Formula; Space group; Case; Method; Remark; Result
H interstitial in amorphous Ga-Zn-O (Ga:Zn = 2:1); -; 168-atom sample no. 5; r2SCAN + transition-state theory; "a learned potential made the glass; the activation energy is too high, to judge by measurements"; "log D (base 10, D in cm²/s) for the +1 charge state at 100 °C -17.6; log D (base 10, D in cm²/s) for the +1 charge state at 200 °C -14.3; log D (base 10, D in cm²/s) for the +1 charge state at 300 °C -12.2; log D (base 10, D in cm²/s) for the +1 charge state at 400 °C -10.7"
NH₂* on Mo(321); -; -; rev-vdW-DF2; this method missed its lab check; energy of formation from NH₃(g) and H₂(g) -1.72 eV
NH adsorbed on the clean anatase TiO₂(101) surface; -; coverage 0.86 per nm², intact; HSE06-D3//r2SCAN+rVV10; "not checked against measurements; a bond of the surface opens"; E_ads (negative for stable adsorption) -1.92 eV
cubic Y2O3; Ia-3; Zn on Y's site, in its lowest form at each charge; HSE06; not checked against measurements; "lowest principal elastic dipole moment at charge -1 and EF = Ev (positive sign: defect expands the lattice) -6.1 eV; P2 (principal elastic dipole components ordered P1 ≤ P2 ≤ P3, positive = expansive), q = -1, EF = E_VBM -6.1 eV; P1 in the -1 charge state for EF = Ev (elastic dipole principal values ordered P1 ≥ P2 ≥ P3, positive for dilatation of the crystal) -1.9 eV"